First-principles data

- cubic VCo$_{2}$Ge [No. 225]: DFT-r2SCAN calculated bandgap 0.0 eV
- KLa12Sn2MoO24 [R-3]: DFT-r2SCAN density 5.87 g/cm^3, formation energy with respect to competing phases 74 meV per atom, E$_{coh}$ 6.42 eV atom⁻¹